DFT results

According to HSE06 hybrid DFT, an O vacancy with 2 La in place of 2 Hf beside it near the interface of orthorhombic HfO2(100) on amorphous SiO2 (0.3 Å deep in the o-phase HfO$_2$, relative to interface 1) (remark: one site in one model; a hybrid's energy for a metal is a doubtful reference; not checked against measurements) has a passivation reaction energy (negative if exothermic) exchanging atoms with double hcp La and hcp Hf (Fermi level at mid-gap of orthorhombic HfO2) of 1.04 eV.